ZnBeSi₂P₄ (No. 40) | PET-OMat-S (machine-learned potential) | volume 18.2 Å³ per atom
GaZn₃Ir₂Fe₄Ru₂Ti₄ (No. 42) | GGA-PBEsol | volume 13.0 Å³ per atom
HfTi2Sb (Cmcm) | r²SCAN | volume 19.5 Å³ per atom
Ga₂Al₂InBP₆ (No. 8) | GFN1-xTB (tight binding) | volume 20.8 Å³ per atom
Ca4Co4BC3 (I4mm) | SevenNet-0 (machine-learned potential) | volume 16.9 Å³ per atom
TaTiGe (No. 139) | r²SCAN+SOC | volume 17.0 Å³ per atom
Ga2AlAs2Sb (Imm2) | HSE06 | volume 24.9 Å³ per atom
Cu₆Sc₂Ge (No. 12) | GGA-PBEsol | volume 14.2 Å³ per atom
GaAlNi₅Mn (No. 42) | GGA-PBEsol | volume 11.3 Å³ per atom
V₂ZrN₄ (No. 63) | r²SCAN | volume 9.7 Å³ per atom
AlIn₃P₃As (No. 38) | GGA-PBEsol | volume 24.7 Å³ per atom
Rh₃Ta₂ (No. 43) | r²SCAN+SOC | volume 15.4 Å³ per atom
Pt₄Ta (No. 87) | r²SCAN | volume 15.6 Å³ per atom
ordered In₀.₆₂₅Ga₀.₃₇₅ (No. 69) | r²SCAN+D3(BJ) | volume 22.8 Å³ per atom
ordered Zr₀.₅Ti₂.₅Sn (No. 25) | r²SCAN | volume 18.7 Å³ per atom
NiCoMo (No. 156) | MACE-MPA-0 (machine-learned potential) | volume 12.7 Å³ per atom